Computed values

formula; space group; case; functional; remark; result
clean Al(110) + 1.1 O/nm²; -; recoil ejection of Al from the surface, kick along the outward normal to the Al atom, which has 6 Al-Al and 1 Al-O bonds to the surface and lies 0.43 Å below the highest atom, 0.90 nm² cell at 0 K, one trajectory after a recoil of 5.551 eV; r²SCAN molecular dynamics; -; "potential energy change at 73.67 fs 3.73 eV; potential energy change at 91.44 fs 3.90 eV; potential energy change at 112.44 fs 4.11 eV"
SiH3CH3 adsorbed on Si-terminated NbSi2(10-12) with 13.7 × 10¹⁴ atoms/cm² of predeposited Si; -; 1.53 nm² cell; optB88-vdW//rev-vdW-DF2; "the same calculation in rev-vdW-DF2 missed its lab check on clean surfaces; the layer has a lower arrangement that the search missed"; E_ads (negative if bound) -0.45 eV
gaseous MnCp(CO)(SMe2); -; name: carbonyl(cyclopentadienyl)(dimethyl sulfide)manganese; binary-encounter-Bethe (BEB) theory on G0W0 levels//ωB97X-D3(BJ); not checked against measurements; "total electron impact ionisation cross-section at 50 eV 28.9 Å²; total electron impact ionisation cross-section at 70 eV 30.7 Å²; total electron impact ionisation cross-section at 100 eV 30.1 Å²; total electron impact ionisation cross-section at 200 eV 24.3 Å²; total electron impact ionisation cross-section at 500 eV 14.6 Å²; total electron impact ionisation cross-section at 1000 eV 8.92 Å²"
AlN(10-10) with 1 ML OH atop surface Al and 1 ML H atop surface N (one per site); -; band of the O-H stretch of OH bonded to Al (one mode per cell) at the reacting site after the step O-H* + HfCl4 → O-HfCl3* + HCl, 0.9 nm² cell; HSE06-D3(BJ); the product may have lower forms; band position (harmonic approximation) 3881 cm⁻¹
TiAlN2; I41/amd; Cl trapped at a vacancy of N, Cl next to 3 Al and 3 Ti and 2 N, including the vacancy's formation, Cl taken from HCl with release of H2, removed N referred to the pure element; r²SCAN+rVV10 on rescaled r²SCAN geometries; not checked against measurements; "solution energy E_sol excluding zero-point energy 6.20 eV; ZPE-corrected solution energy (ZPE from r2SCAN) 6.22 eV"
4H-SiC(0001) with one H on each top Si atom; -; recoil ejection of C from the surface, kick 50° from the outward normal at a random open azimuth to the C atom, which has 4 C-Si bonds to the surface and lies 2.10 Å below the highest atom, 0.98 nm² cell at 0 K, one trajectory after a recoil of 21.06 eV; r²SCAN molecular dynamics; -; "displacement of C along the outward surface normal after 4.67 fs 0.52 Å; displacement of C along the outward surface normal after 10.02 fs 1.02 Å; displacement of C along the outward surface normal after 16.2 fs 1.55 Å; displacement of C along the outward surface normal after 22.5 fs 2.06 Å; displacement of C along the outward surface normal after 28.93 fs 2.51 Å; displacement of C along the outward surface normal after 37.51 fs 3.03 Å"
bare NiSi(010), in the setting Pnma, whose b is the shortest axis; -; "C atom (bonded to H and 2 C, and to Si of the surface; one of 2 alike) of intact adsorbed CoCp(CO)2, coverage 0.89 per nm²"; r²SCAN ΔSCF on r²SCAN+rVV10 geometries; "not checked against measurements; the thin slab distorts; the surface is metastable, as it has a lower form; partly dissociated, with a bond stretched by over 18%"; "core-level C 1s binding-energy shift (relative to C bonded to H, 2 C and Co in gaseous CoCp(CO)2, after adding the adsorbate-free surface's work function) -2.39 eV; initial-state part of the C 1s shift (relative to C bonded to H, 2 C and Co in gaseous CoCp(CO)2, after adding the adsorbate-free surface's work function) -0.06 eV; final-state (screening) part of the C 1s shift (relative to C bonded to H, 2 C and Co in gaseous CoCp(CO)2, after adding the adsorbate-free surface's work function) -2.33 eV"
Pt(CH2CHCH2)* + O* → Pt(CH2CCH2)* + OH* on Pt(111); -; -; r²SCAN+rVV10//rev-vdW-DF2; this method puts whole depositions too far uphill; ΔE_rxn (species adsorbed separately) 0.32 eV